Calculated properties

| formula | symmetry | system | theory | result |
|---|---|---|---|---|
| TlInCl6 | C2 | - | r2SCAN+rVV10 | magnetization M 0.00 μB per atom |
| H–Si–Si–OCH3 surface dimer under −1% strain | - | - | VASP (PBE, half hole) | O 1s chemical shift -0.13 eV; Si 2p binding energy shift of the left atom 0.26 eV |
| SrTl2XeS2 | P-3m1, no. 164 | - | rev-vdW-DF2 | ΔE_f -0.96 eV per atom |
| CuInS2, doped with 10^15 cm⁻³ Na, grown at 925 °C with anion share 1 and copper share 1 | - | - | VASP (PBEsol) | log₁₀ of the valence-band hole concentration in cm⁻³ 20.68; log₁₀(compensating charge density/cm⁻³) 18.32; μ − μ_sat -0.920 eV |
| GaP with 40% GaAs, doped with 10^18.8 cm⁻³ Mg and 10^18.6 cm⁻³ Te, grown at 1000 °C with anion share 0.77 and 10^−4 bar of hydrogen, annealed at 600 °C | - | - | Our DFT code (r2SCAN) | log₁₀ of the valence-band hole concentration in cm⁻³ 18.37; log₁₀ solid solubility (cm⁻³) 18.95; μ − μ_sat -0.0181 eV |
| intermetallic Tb2Mg3Ni2 (010) | Cmmm, no. 65 | - | RPBE | final-state energy E_FS for CH4 dissociation (adjacent fragments, RPBE) -0.07 eV |
| AlBa3GeF5 | R-3m, no. 166 | - | r²SCAN | magnetization M 0.00 μB per atom |
| trisodium vanadate | Fmm2, no. 42 | no spin | r2SCAN+U | calculated direct gap E_g^dir 3.95 eV |